[r²SCAN+rVV10] CaTe4Y2 (C2/m, no. 12): volume per atom = 34.4 Å3/atom
[r2SCAN] GaMg7Pr24 (P4/mmm, no. 123), nonmagnetic calculation: volume per atom = 32.1 Å3/atom
[r2SCAN] Si2Ta3Ti (Fmm2, no. 42): volume per atom = 15.9 Å3/atom
[r²SCAN+rVV10] MgO9Sr2Ti3 (P4/mmm, no. 123): volume per atom = 11.5 Å3/atom